Computed values

When Y5CS5 (space group C2/m, No. 12) is calculated with r2SCAN, the elastic constant (C46) is 2.2 GPa.